Formula, Space group, Functional, Remark, Formation energy referenced to the P4/mmm phases of Sr2BaBN3 and Pb2BaBN3 [meV/atom]
B2Ba2N6Pb3Sr, I4mm, vdW-DF3-opt1, doubtful: the cell and its end members may not have kept one structure, -33.58